compound  symmetry  case  functional  theoretical band gap [eV]
Ti$_2$Si$_2$MoC$_5$  P3m1  P3m1 chemical order, 25% hetero-pairs  HSE12  0.0
C$_6$N$_4$  P$\bar{4}$3m  -  HSE06+D3  5.3